Crystal; System; Method; Remark; Result
clean TiN (100) facet; ZrCl4 adsorbed, surface cell area 1.16 nm²; transition-state theory on optB88-vdW//r2SCAN+rVV10; not checked against measurements; "Arrhenius activation energy of molecular desorption at 250 °C 3.43 eV; base-10 logarithm of the rate constant for desorption of the intact molecule in s⁻¹ at 150 °C -22.3; base-10 logarithm of the rate constant for desorption of the intact molecule in s⁻¹ at 250 °C -14.5; base-10 logarithm of the rate constant for desorption of the intact molecule in s⁻¹ at 350 °C -9.2; base-10 logarithm of the rate constant for desorption of the intact molecule in s⁻¹ at 450 °C -5.4"
a-TiO2 (4.1 OH/nm²); "tetrakis(dimethylamido)hafnium adsorbed on a full inhibitor layer of butanethiol (bound by BuSH + OH* → C4H9S* + H2O; 2.7 per nm²), surface cell area 1.46 nm²"; transition-state theory on rev-vdW-DF2//r2SCAN+rVV10; "not checked against measurements; one patch of a glass that a learned potential made; with estimated vibrations"; "Arrhenius activation energy of molecular desorption at 250 °C 1.51 eV; base-10 logarithm of the rate constant for desorption of the intact molecule in s⁻¹ at 150 °C 4.9; base-10 logarithm of the rate constant for desorption of the intact molecule in s⁻¹ at 250 °C 8.4; base-10 logarithm of the rate constant for desorption of the intact molecule in s⁻¹ at 350 °C 10.7"
a-HfO2 (6.7 OH/nm²); "(cyclopentadienyl)tris(dimethylamido)hafnium adsorbed on a full inhibitor layer of bis(dimethylamino)dimethylsilane (bound by SiMe2(NMe2)2 + H* → SiC4H12N* + C2H7N; 1.7 per nm²), less one molecule per cell,, surface cell area 1.19 nm²"; transition-state theory on ωB97M-V//r2SCAN+rVV10; "not checked against measurements; one patch of a glass that a learned potential made; with estimated vibrations"; "Arrhenius activation energy of molecular desorption at 250 °C 1.47 eV; base-10 logarithm of the rate constant for desorption of the intact molecule in s⁻¹ at 150 °C 1.6; base-10 logarithm of the rate constant for desorption of the intact molecule in s⁻¹ at 250 °C 4.9; base-10 logarithm of the rate constant for desorption of the intact molecule in s⁻¹ at 350 °C 7.2"
Cu2O(100) with 5.6 bridging OH/nm² (model of native copper oxide); bis(cyclopentadienyl)dimethylhafnium adsorbed, surface cell area 1.43 nm²; transition-state theory on HSE06-D3(BJ)//r2SCAN+rVV10; not checked against measurements; "Arrhenius activation energy of molecular desorption at 250 °C 1.01 eV; base-10 logarithm of the rate constant for desorption of the intact molecule in s⁻¹ at 150 °C 5.5; base-10 logarithm of the rate constant for desorption of the intact molecule in s⁻¹ at 250 °C 7.8; base-10 logarithm of the rate constant for desorption of the intact molecule in s⁻¹ at 350 °C 9.3; base-10 logarithm of the rate constant for desorption of the intact molecule in s⁻¹ at 450 °C 10.4"
a-Al2O3 (7.2 OH/nm²); "trimethylaluminium adsorbed on a full inhibitor layer of acetic acid (bound by AcOH + OH* → C2H3O2* + H2O; 5.4 per nm²), less one molecule per cell,, surface cell area 1.11 nm²"; transition-state theory on r2SCAN+rVV10; "not checked against measurements; one patch of a glass that a learned potential made; the reference layer relaxed to a lower form; the slab has a lower form; with estimated vibrations"; "Arrhenius activation energy of molecular desorption at 250 °C 1.47 eV; log₁₀ of the Arrhenius prefactor for desorption of the intact molecule, in s⁻¹, at 250 °C 19.4; base-10 logarithm of the rate constant for desorption of the intact molecule in s⁻¹ at 150 °C 1.8; base-10 logarithm of the rate constant for desorption of the intact molecule in s⁻¹ at 250 °C 5.2; base-10 logarithm of the rate constant for desorption of the intact molecule in s⁻¹ at 350 °C 7.4"
w-CoO(0001) with a bridging OH density of 5.7 × 10¹⁴ cm⁻² (Co native oxide model); tetraisopropoxohafnium adsorbed, surface cell area 1.40 nm²; transition-state theory on rev-vdW-DF2//r2SCAN+rVV10; "not checked against measurements; includes a rearrangement of the surface; this method nearly closes the oxide's gap"; "Arrhenius activation energy of molecular desorption at 250 °C 2.33 eV; base-10 logarithm of the rate constant for desorption of the intact molecule in s⁻¹ at 150 °C -5.5; base-10 logarithm of the rate constant for desorption of the intact molecule in s⁻¹ at 250 °C -0.2; base-10 logarithm of the rate constant for desorption of the intact molecule in s⁻¹ at 350 °C 3.4; base-10 logarithm of the rate constant for desorption of the intact molecule in s⁻¹ at 450 °C 6.0"
amorphous Si3N4 with 4.3×10¹⁴ cm⁻² NH2 and 4.3×10¹⁴ cm⁻² NH; GeH4 adsorbed, surface cell area 1.16 nm²; transition-state theory on rev-vdW-DF2//r2SCAN+rVV10; "not checked against measurements; one patch of a glass that a learned potential made; the slab has a lower form"; "Arrhenius activation energy of molecular desorption at 250 °C 0.19 eV; base-10 logarithm of the rate constant for desorption of the intact molecule in s⁻¹ at 150 °C 12.3; base-10 logarithm of the rate constant for desorption of the intact molecule in s⁻¹ at 250 °C 12.7; base-10 logarithm of the rate constant for desorption of the intact molecule in s⁻¹ at 350 °C 13.0"
a-SiO2 (4.1 OH/nm²); "MoO2Cl2 adsorbed on a full inhibitor layer of butanoic acid (bound by nPrCOOH + OH* → C4H7O2* + H2O; 3.4 per nm²), less one molecule per cell,, surface cell area 1.45 nm²"; transition-state theory on ωB97M-V//r2SCAN+rVV10; "not checked against measurements; one patch of a glass that a learned potential made; the slab has a lower form; with estimated vibrations"; "Arrhenius activation energy of molecular desorption at 400 °C 0.78 eV; base-10 logarithm of the rate constant for desorption of the intact molecule in s⁻¹ at 250 °C 10.5; base-10 logarithm of the rate constant for desorption of the intact molecule in s⁻¹ at 400 °C 12.2; base-10 logarithm of the rate constant for desorption of the intact molecule in s⁻¹ at 550 °C 13.2"
clean molybdenum (110) surface; "bis(cyclopentadienyl)dihydridomolybdenum adsorbed on a full inhibitor layer of (dimethylamino)trimethylsilane (bound by SiMe3(NMe2) → SiC5H14N* + ½ H2; 2.0 per nm²), surface cell area 1.54 nm²"; transition-state theory on rev-vdW-DF2//r2SCAN+rVV10; "not checked against measurements; it binds more strongly between the inhibitors; rates may be too high at low temperature; with estimated vibrations"; "Arrhenius activation energy of molecular desorption at 250 °C 0.45 eV; base-10 logarithm of the rate constant for desorption of the intact molecule in s⁻¹ at 150 °C 11.6; base-10 logarithm of the rate constant for desorption of the intact molecule in s⁻¹ at 250 °C 12.7"
amorphous Ta2O5 with 4.7 OH per nm²; "MoO2Cl2 adsorbed on a full inhibitor layer of acetic acid (bound by AcOH + OH* → C2H3O2* + H2O; 3.9 per nm²), 1.27 nm² cell"; transition-state theory on ωB97M-V//r2SCAN+rVV10; "not checked against measurements; one patch of a glass that a learned potential made; the slab has a lower form; with estimated vibrations"; "Arrhenius activation energy of molecular desorption at 400 °C 1.40 eV; base-10 logarithm of the rate constant for desorption of the intact molecule in s⁻¹ at 250 °C 5.3; base-10 logarithm of the rate constant for desorption of the intact molecule in s⁻¹ at 400 °C 8.3; base-10 logarithm of the rate constant for desorption of the intact molecule in s⁻¹ at 550 °C 10.2"
clean tungsten (110) surface; "MoCl5 adsorbed on a full inhibitor layer of iodoethane (bound by EtI → C2H4* + I* + ½ H2; 2.7 per nm²), less one molecule per cell,, surface cell area 1.48 nm²"; transition-state theory on optB88-vdW//r2SCAN+rVV10; "not checked against measurements; the inhibitors move aside, over an unknown barrier; the reference layer relaxed to a lower form; with estimated vibrations"; "Arrhenius activation energy of molecular desorption at 400 °C 5.34 eV; base-10 logarithm of the rate constant for desorption of the intact molecule in s⁻¹ at 250 °C -32.8; base-10 logarithm of the rate constant for desorption of the intact molecule in s⁻¹ at 400 °C -21.3; base-10 logarithm of the rate constant for desorption of the intact molecule in s⁻¹ at 550 °C -14.1"
clean (001) surface of C54-TiSi2; "tricarbonyl(trimethylenemethane)ruthenium adsorbed on a full inhibitor layer of (dimethylamino)trimethylsilane (bound by SiMe3(NMe2) → SiC3H9* + C2H6N*; 1.3 per nm²), less one molecule per cell,, surface cell area 1.57 nm²"; transition-state theory on optB88-vdW//r2SCAN+rVV10; "not checked against measurements; the adsorbed molecule has taken so much charge that it has all but reacted; the slab has a lower form; with estimated vibrations"; "Arrhenius activation energy of molecular desorption at 250 °C 2.89 eV; base-10 logarithm of the rate constant for desorption of the intact molecule in s⁻¹ at 150 °C -15.2; base-10 logarithm of the rate constant for desorption of the intact molecule in s⁻¹ at 250 °C -8.6; base-10 logarithm of the rate constant for desorption of the intact molecule in s⁻¹ at 350 °C -4.2"
clean platinum (111) surface; tetrakis(dimethylamido)molybdenum adsorbed, surface cell area 1.07 nm²; transition-state theory on r2SCAN+rVV10; its electronic state is in doubt; "Arrhenius activation energy of molecular desorption at 250 °C 4.20 eV; log₁₀ of the Arrhenius prefactor for desorption of the intact molecule, in s⁻¹, at 250 °C 23.1; base-10 logarithm of the rate constant for desorption of the intact molecule in s⁻¹ at 150 °C -27.0; base-10 logarithm of the rate constant for desorption of the intact molecule in s⁻¹ at 250 °C -17.4; base-10 logarithm of the rate constant for desorption of the intact molecule in s⁻¹ at 350 °C -10.9; base-10 logarithm of the rate constant for desorption of the intact molecule in s⁻¹ at 450 °C -6.2"
clean copper (111) surface; "RuO4 adsorbed on a full inhibitor layer of acetylacetone (enol) (bound by Hacac → C5H7O2* + ½ H2; 2.7 per nm²), less one molecule per cell,, surface cell area 1.48 nm²"; transition-state theory on rev-vdW-DF2//r2SCAN+rVV10; "not checked against measurements; the inhibitors move aside, over an unknown barrier; with estimated vibrations"; "Arrhenius activation energy of molecular desorption at 250 °C 2.94 eV; base-10 logarithm of the rate constant for desorption of the intact molecule in s⁻¹ at 150 °C -18.1; base-10 logarithm of the rate constant for desorption of the intact molecule in s⁻¹ at 250 °C -11.3; base-10 logarithm of the rate constant for desorption of the intact molecule in s⁻¹ at 350 °C -6.8"
bare Ru(0001); (1-ethyl-1,4-cyclohexadiene)(ethylbenzene)ruthenium adsorbed, 1.01 nm² cell; transition-state theory on r2SCAN+rVV10; "crowded by its periodic images; the adsorbed molecule has a nearly broken bond"; "Arrhenius activation energy of molecular desorption at 250 °C 3.51 eV; log₁₀ of the Arrhenius prefactor for desorption of the intact molecule, in s⁻¹, at 250 °C 18.6; base-10 logarithm of the rate constant for desorption of the intact molecule in s⁻¹ at 150 °C -23.3; base-10 logarithm of the rate constant for desorption of the intact molecule in s⁻¹ at 250 °C -15.2; base-10 logarithm of the rate constant for desorption of the intact molecule in s⁻¹ at 350 °C -9.8; base-10 logarithm of the rate constant for desorption of the intact molecule in s⁻¹ at 450 °C -6.0"
amorphous Si2N2O with 1.7 NH2, 3.4 OH and 3.4 NH per nm²; B2H6 adsorbed, 1.18 nm² cell; transition-state theory on optB88-vdW//r2SCAN+rVV10; "not checked against measurements; one patch of a glass that a learned potential made; the slab has a lower form"; "Arrhenius activation energy of molecular desorption at 250 °C 0.34 eV; base-10 logarithm of the rate constant for desorption of the intact molecule in s⁻¹ at 150 °C 10.8; base-10 logarithm of the rate constant for desorption of the intact molecule in s⁻¹ at 250 °C 11.6; base-10 logarithm of the rate constant for desorption of the intact molecule in s⁻¹ at 350 °C 12.1; base-10 logarithm of the rate constant for desorption of the intact molecule in s⁻¹ at 450 °C 12.5"
clean TiC (100) facet; "HfCl4 adsorbed on a full inhibitor layer of butanethiol (bound by BuSH → C4H9S* + H*; 2.5 per nm²), less one molecule per cell,, surface cell area 1.21 nm²"; transition-state theory on rev-vdW-DF2//r2SCAN+rVV10; "not checked against measurements; with estimated vibrations"; "Arrhenius activation energy of molecular desorption at 250 °C 2.62 eV; base-10 logarithm of the rate constant for desorption of the intact molecule in s⁻¹ at 150 °C -13.5; base-10 logarithm of the rate constant for desorption of the intact molecule in s⁻¹ at 250 °C -7.5; base-10 logarithm of the rate constant for desorption of the intact molecule in s⁻¹ at 350 °C -3.5"